DFT results

DFT-HSE06 predicts that SnNi2Se2S in No. 12 (remark: doubtful: it relaxed to a cell whose proportions differ from the given one's by over 8%) has an energy of mixing from SnNi2Se3 and SnNi2S3 in the P-3m1 structure of 23.57 meV/atom.